* Si (space group Fd-3m), ordered substitutional alloy with S occupying 1/16 of the Si sites, neutral Si15S cell of symmetry R3m: PBEsol (remark: a metastable form, as the cell has a lower one with no load) mean lattice parameter ⟨a⟩ (host-cell basis) 5.422 Å, averaged lattice parameter α (host-cell basis) 89.36 deg, mean interaxial angle β of the host cell 89.36 deg, mean interaxial angle γ of the host cell 89.36 deg
* Ge (space group Fd-3m), ordered substitutional alloy with Sn occupying 1/16 of the Ge sites, neutral Ge15Sn cell of symmetry R3m: r²SCAN mean lattice parameter ⟨a⟩ (host-cell basis) 5.742 Å
* NTi (space group Fm-3m), ordered substitutional alloy with Cr occupying 1/8 of the Ti sites, neutral Ti7CrN8 cell of symmetry Fm-3m: PBEsol mean lattice parameter ⟨a⟩ (host-cell basis) 4.183 Å
* Mo (space group Im-3m), ordered substitutional alloy with Pb occupying 1/16 of the Mo sites, neutral Mo15Pb cell of symmetry Pm-3m: RPBE mean lattice parameter ⟨a⟩ (host-cell basis) 3.205 Å